formula  system  theory  remark  result
SiO2 (amorphous, OH coverage 4.1 nm⁻²)  reaction O-H* + O-GaCl2* → (O)2GaCl* + HCl (later ligand exchange; following O-H* + GaCl3 → O-GaCl2* + HCl; the grafted Ga is bonded to one O and one OH of the surface), 1.45 nm² supercell  HSE06-D3(BJ)//r2SCAN+rVV10  r2SCAN+rVV10 missed its lab check on barriers; one patch of a glass that a learned potential made  barrier height ΔE‡ 1.46 eV
Ge(111), with one H on each top Ge atom  etch step (*Ge)GeHCl2 → *GeH + GeCl2(g) (GeCl2 leaving), 1.25 nm² cell  r2SCAN+rVV10  this method missed its lab check on barriers  forward barrier height ΔE‡ 1.63 eV
β-Si3N4(0001) with 6.0 NH2 and 6.0 NH per nm²  reaction N-H* + B(OiPr)3 → N-B(OiPr)2* + iPrOH (first ligand exchange), 1.50 nm² cell  rev-vdW-DF2//r2SCAN+rVV10  r2SCAN+rVV10 missed its lab check on barriers; a higher saddle may lie on the way  barrier height ΔE‡ referenced to the adsorbed reactant state 1.39 eV; ΔE_TS (vs. separated reactants) 0.68 eV; reverse activation energy relative to the adsorbed products 1.12 eV; maximum rise in energy from any state to a later one on the full reaction and desorption profile 1.39 eV
(2×1)-reconstructed Si(100) with OH/H-capped dimers (one of each per dimer), every OH on the same side of the row  etch step (*Si)2(*SiH)Si(OH) + HF(g) + HF(g) → (*Si)2(*SiH)SiF + HF(g) + H2O(g) (HF replacing OH, with a second HF as the proton's relay), 1.18 nm² surface cell  rev-vdW-DF2//r2SCAN+rVV10  r2SCAN+rVV10 missed its lab check on barriers; a barrierless path may exist; a higher saddle may lie on the way; the saddle covers only a later part of the step; the surface is metastable, as it has a lower form  intrinsic barrier from the adsorbed state 0.78 eV; effective activation energy E_a,eff (largest uphill climb from any state to a later one, desorption included) 1.08 eV